DFT results

r²SCAN predicts that GaAl2NP2 (space group Imm2, No. 44) has a lowest optical phonon at the zone centre (negative if imaginary) of 137.9 cm⁻¹, a mean lattice thermal conductivity at 300 K of 25.70 W/(m K) and a mean lattice thermal conductivity at 300 K with a single isotope of each element of 26.16 W/(m K).